First-principles data

β-Ga2O3 (space group C2/m), substitutional F impurity at the O site paired with a substitutional Ca impurity at the Ga site, charge 0, on the O site with 3 Ga at 1.84 to 1.94 Å and the Ga site with 6 O at 1.94 to 2.07 Å, atom: F with 2 Ga at 1.91 to 2.15 Å and 1 Ca at 2.25 Å, part of the defect / HSE06 ΔSCF on r2SCAN geometries (remark: such values missed their lab check, which had only other elements) / ΔE_B(F 1s) relative to F_O (q = +1) -0.34 eV
amorphous InGaZnO4 with 6.9 OH groups/nm², F atom (bonded to In of the surface; F-surface In 2.15 Å) of reacted ClF3 (split into ClF2O (with O from the slab, on In) and F (on In)), coverage 0.86 per nm² / PBEsol ΔSCF on r2SCAN+rVV10 geometries (remark: not checked against measurements; one small patch, and a learned potential made the glass; the surface is metastable, as it has a lower form; other products may be lower) / F 1s core-level shift vs. the mean of the 3 F atoms bonded to Cl in gas-phase ClF3 -4.90 eV
HfO2(-111) (monoclinic, fluorinated, F coverage 18.3 nm⁻²), F atom (in a molecule with no bond to the surface; bonded to Cl; F-Cl 1.60 Å) of intact adsorbed ClF3, coverage 0.76 per nm² / HSE06 ΔSCF on r2SCAN+rVV10 geometries (remark: not checked against measurements; the surface is metastable, as it has a lower form; partly dissociated, with a bond stretched by over 18%; a bond of the surface opens; less sure, as electrons probably drifted into a level that the hole pulls down) / F 1s XPS peak shift on the binding-energy scale (zero at F bonded to Cl in gas-phase ClF3, with its heavy neighbor 1.61 Å away) -0.07 eV
GaN, substitutional F impurity at the N site paired with a substitutional Ca impurity at the Ga site, charge +1, atom: F with 3 Ga at 2.13 to 2.23 Å and 1 Ca at 2.22 Å, part of the defect / r2SCAN ΔSCF (remark: such values missed their lab check, which had only other elements) / ΔE_B(F 1s) relative to F_N (q = +2) -0.15 eV / initial-state F 1s binding-energy shift with respect to the F_N defect with charge +2 -0.43 eV / final-state contribution to the F 1s core-level shift relative to F on the N site in charge state +2 0.28 eV
bare Al(111) surface, F atom (bonded to Mo; F-Mo 1.86 Å; one of 2 alike) of intact adsorbed MoF6, coverage 0.91 per nm² / r2SCAN ΔSCF on r2SCAN+rVV10 geometries (remark: not checked against measurements; at best metastable, as a reacted form is lower; a charge-transfer final state, so the main line may lie higher) / F 1s BE shift (after adding the work function of the surface without adsorbates, reference: F attached to Mo in MoF6 vapor) -5.54 eV / electronic relaxation part of the work-function-corrected fluorine 1s XPS shift vs. F attached to Mo in MoF6 vapour (Φ of the adsorbate-free surface added) -2.52 eV
Si(111), with one CH3 on each top Si atom, F atom (in ClF, which has no bond to the surface; bonded to Cl) of reacted ClF3 (split into ClF (with no bond to the surface), CH3F (with CH3 from the slab, with no bond to the surface) and F (on Si)), coverage 0.87 per nm² / HSE06 ΔSCF on r2SCAN+rVV10 geometries (remark: not checked against measurements; other products may be lower; less sure, as electrons probably drifted into a level that the hole pulls down; a charge-transfer final state, so the main line may lie higher) / F 1s core-level shift vs. the mean of the 3 F atoms bonded to Cl in gas-phase ClF3 -3.88 eV
bare anatase TiO2(101), F atom (bonded to C; one of 5 alike) of intact adsorbed hexafluoroacetylacetone (enol), coverage 0.86 per nm² / r2SCAN ΔSCF on r2SCAN+rVV10 geometries (remark: not checked against measurements; at best metastable, as a reacted form is lower) / ΔE_B(F 1s) vs. F bonded to C in gas-phase Hhfac, mean of 5 alike atoms -0.84 eV / initial-state part of the F 1s shift (relative to F bonded to C in gaseous Hhfac, a mean over 5 such atoms) 0.17 eV / final-state (screening) part of the F 1s shift (relative to F bonded to C in gaseous Hhfac, a mean over 5 such atoms) -1.01 eV
amorphous Si3N4 terminated with 4.3 F and 4.3 NH per nm², F atom (bonded to W; one of 6 alike) of intact adsorbed WF6, coverage 0.86 per nm² / HSE06 ΔSCF on r2SCAN+rVV10 geometries (remark: not checked against measurements; one small patch, and a learned potential made the glass; the surface is metastable, as it has a lower form; at best metastable, as a reacted form is lower; less sure, as electrons probably drifted into a level that the hole pulls down) / F 1s BE shift (reference: F attached to W in WF6 vapor) -2.98 eV
clean AlN(10-10) surface, F atom (bonded to Al of the surface; the higher in binding energy of 2 such) of reacted MoF6 (split into F4Mo (on Al and N) and 2 × F (on Al)), coverage 1.08 per nm² / HSE06 ΔSCF on r2SCAN+rVV10 geometries (remark: not checked against measurements; other products may be lower) / F 1s BE shift (reference: F attached to Mo in MoF6 vapor) -4.11 eV
hafnon (HfSiO4), Si vacancy paired with a substitutional F impurity at the O site, charge -3, atom: F with 2 Hf at 2.02 to 2.21 Å and 2 O at 2.38 to 2.58 Å, part of the defect / PBEsol ΔSCF on r2SCAN geometries (remark: such values missed their lab check, which had only other elements) / ΔE_B(F 1s) relative to F_O (q = +1) -4.25 eV
Ge(100)-2×1 surface saturated with H–Ge–Ge–SH dimers, all oriented the same way within a row, F atom (in F5W; bonded to W; F-W 1.89 Å) of the adsorbed product of the step S-H* + WF6 → S-WF5* + HF, coverage 0.78 per nm² / HSE06 ΔSCF on r2SCAN+rVV10 geometries (remark: not checked against measurements; the product may have lower forms; less sure, as electrons probably drifted into a level that the hole pulls down) / F 1s BE shift (reference: F attached to W in WF6 vapor) -4.03 eV
ZnO, substitutional F impurity at the O site paired with a substitutional Ag impurity at the Zn site, charge 0, atom: F with 3 Zn at 2.07 to 2.09 Å and 1 Ag at 2.55 Å, part of the defect / HSE06 ΔSCF on r2SCAN geometries (remark: such values missed their lab check, which had only other elements) / ΔE_B(F 1s) relative to F_O (q = +1) -0.66 eV
amorphous Si2N2O surface with NH2, OH and NH densities of 1.7, 3.4 and 3.4 nm⁻², respectively, F atom (bonded to W; one of 6 alike) of intact adsorbed WF6, coverage 0.85 per nm² / PBEsol ΔSCF on r2SCAN+rVV10 geometries (remark: not checked against measurements; one small patch, and a learned potential made the glass; the surface is metastable, as it has a lower form; a bond of the surface opens; less sure, as electrons probably drifted into a level that the hole pulls down) / F 1s BE shift (reference: F attached to W in WF6 vapor) -3.84 eV
cubic Y2O3 (space group Ia-3), substitutional Ge impurity at the Y site paired with a substitutional F impurity at the O site, charge 0, on the Y site with 6 O at 2.28 Å, atom: F with 3 Y at 2.25 to 2.42 Å and 2 O at 2.75 to 2.78 Å, part of the defect / PBEsol ΔSCF on r2SCAN geometries (remark: such values missed their lab check, which had only other elements) / ΔE_B(F 1s) relative to F_O (q = +1) -0.96 eV
(101) face of alpha-cristobalite SiO2 with 2.4 O-bound trimethylsilyl groups and 2.4 OH groups per square nanometre, F atom (bonded to Ta) of intact adsorbed TaF5, coverage 0.61 per nm² / PBEsol ΔSCF on r2SCAN+rVV10 geometries (remark: not checked against measurements; one of several forms of this termination) / F 1s core-level shift vs. the mean of the 5 F atoms bonded to Ta in gas-phase TaF5 -1.65 eV
hydroxylated α-Al2O3(0001), with 15.3 bridging OH per nm², F atom (bonded to Ta; accepting an H bond from O; one of 5 alike) of intact adsorbed TaF5, coverage 0.73 per nm² / r2SCAN ΔSCF on r2SCAN+rVV10 geometries (remark: not checked against measurements; a bond of the surface opens) / F 1s core-level shift vs. the mean of the 5 F atoms bonded to Ta in gas-phase TaF5 -2.88 eV / initial-state part of the F 1s BE shift, referenced to F bonded to Ta in gaseous TaF5, mean over 5 such atoms -1.81 eV / final-state effect on the F 1s BE shift, referenced to F bonded to Ta in the gas-phase TaF5 molecule (average of 5 such atoms) -1.07 eV
bare Ta(110), F atom (bonded to 3 Ta of the surface; one of 2 alike) of reacted NF3 (split into N (on Ta) and 3 × F (on Ta)), coverage 0.81 per nm² / RPBE ΔSCF on r2SCAN+rVV10 geometries (remark: not checked against measurements; other products may be lower) / F 1s BE shift (after adding the work function of the surface without adsorbates, reference: F attached to N in NF3 vapor) -4.30 eV
clean Si0.5Ge0.5(100)-p(2×2) with buckled dimers, F atom (in FN; bonded to N) of reacted NF3 (split into FN (on Ge and Si), F (on Si) and F (on Ge)), coverage 0.82 per nm² / PBEsol ΔSCF on r2SCAN+rVV10 geometries (remark: not checked against measurements; one random arrangement of the alloy; other products may be lower; less sure, as electrons probably drifted into a level that the hole pulls down) / F 1s BE shift (reference: F attached to N in NF3 vapor) -5.31 eV
bare Pd(111), F atom (in F5W; bonded to W; F-W 1.87 Å) of the adsorbed product of the step WF6 → WF5* + F*, coverage 0.95 per nm² / RPBE ΔSCF on r2SCAN+rVV10 geometries (remark: not checked against measurements; the product may have lower forms; a charge-transfer final state, so the main line may lie higher) / F 1s BE shift (after adding the work function of the surface without adsorbates, reference: F attached to W in WF6 vapor) -4.74 eV
bare InAs(110), F atom (in F5W; bonded to W; F-W 1.89 Å) of the adsorbed product of the step WF6 → WF5* + F*, coverage 0.64 per nm² / r2SCAN ΔSCF on r2SCAN+rVV10 geometries (remark: not checked against measurements; the product may have lower forms; less sure, as electrons probably drifted into a level that the hole pulls down) / F 1s BE shift (reference: F attached to W in WF6 vapor) -4.31 eV / final-state contribution to the F 1s core-level shift relative to F bonded to W in gas-phase WF6 -2.62 eV
Ir(111) with one fcc-bound O atom per four top-layer Ir atoms (2×2 periodicity), F atom (bonded to Ta; F-Ta 1.85 Å; one of 2 alike) of intact adsorbed TaF5, coverage 0.98 per nm² / RPBE ΔSCF on r2SCAN+rVV10 geometries (remark: not checked against measurements; a bond of the surface opens) / ΔE_B(F 1s) + Φ(adsorbate-free surface), relative to the average over 5 F bonded to Ta in gaseous TaF5 -3.09 eV
bare In0.5Ga0.5As(110), F atom (in F3S, which has no bond to the surface; bonded to S; F-S 1.57 Å; one of 2 alike) of reacted SF6 (split into F3S (with no bond to the surface), F (on In), F (on As) and F (on Ga)), coverage 0.69 per nm² / PBEsol ΔSCF on r2SCAN+rVV10 geometries (remark: not checked against measurements; the alloy is an ordered stand-in; other products may be lower; less sure, as electrons probably drifted into a level that the hole pulls down; a charge-transfer final state, so the main line may lie higher) / F 1s BE shift (reference: F attached to S in SF6 vapor) -2.11 eV
bare Rh(111) surface, F atom (bonded to S, and to Rh of the surface; one of 2 alike) of intact adsorbed SF4, coverage 1.01 per nm² / PBEsol ΔSCF on r2SCAN+rVV10 geometries (remark: not checked against measurements) / ΔE_B(F 1s) + Φ(adsorbate-free surface), relative to gaseous SF4 F bonded to S at 1.66 Å -3.58 eV